{"formula": "rhombohedral GePb4Se3Te2", "sg": "No. 166", "xc": "r2SCAN+rVV10", "electron band mass [m₀]": 0.16}